Simulation summary

At the SCAN level, La2Rh (P-3m1) shows an energy of formation of -0.63 eV per atom.
At the HSE06 level, Cu2InGaS4 (I-4) (+1.5% strain applied along the [110] axis) shows a theoretical band gap of 1.68 eV.